Simulation summary

According to DFT-PBE, TiMoN$_{2}$ (space group #187) has a density of states within about 0.2 eV of the Fermi level of 0.338 states/eV per atom and a mean Fermi velocity of 2.094 10⁵ m/s. At the revPBE level, the (10$\bar{1}$0) face of MoP (space group #194) (5.5 Å thick film) shows a density of states within about 0.2 eV of the Fermi level of 0.737 states/eV per atom. At the DFT-PBE level, Ga$_{2}$NAs (space group #156) shows a density of states within about 0.2 eV of the Fermi level of 0.142 states/eV per atom. At the DFT-PBE level, the (100) face of WTiO$_{4}$ (space group #65) (6.7 Å thick film) shows a density of states within about 0.2 eV of the Fermi level of 0.422 states/eV per atom. At the DFT-PBE level, the (11-20) surface of BaSi2 (space group P6/mmm) (12.3 Å film) shows a density of states within about 0.2 eV of the Fermi level of 0.352 states/eV per atom. At the WC level, the (11-20) surface of Si3C (space group R3m) (9.9 Å film) shows a density of states within about 0.2 eV of the Fermi level of 0.299 states/eV per atom. According to DFT-r2SCAN, the (110) face of fcc Ac (5.9 Å thick film) (remark: doubtful) has a density of states within about 0.2 eV of the Fermi level of 1.975 states/eV per atom. According to DFT-PBE, CoCu2 (space group Fm-3m) (remark: doubtful) has a density of states within about 0.2 eV of the Fermi level of 1.521 states/eV per atom. According to DFT-PBEsol, the (110) face of B2 CoAl (8.0 Å thick film) has a density of states within about 0.2 eV of the Fermi level of 0.736 states/eV per atom. According to DFT-PBE, the (001) surface of Pd (space group Fm-3m) (3.9 Å film) has a density of states within about 0.2 eV of the Fermi level of 2.179 states/eV per atom. According to DFT (LDA), Co$_{2}$Sb (space group #129) has a density of states within about 0.2 eV of the Fermi level of 1.497 states/eV per atom, a spin polarisation near the Fermi level of -49.61 % and a largest spin moment on one atom of 0.713 μB. According to DFT (LDA), a two-dimensional structure of BiVS$_{2}$Se$_{2}$ (space group #6) (layer count 1) (remark: doubtful) has a density of states within about 0.2 eV of the Fermi level of 0.302 states/eV per atom.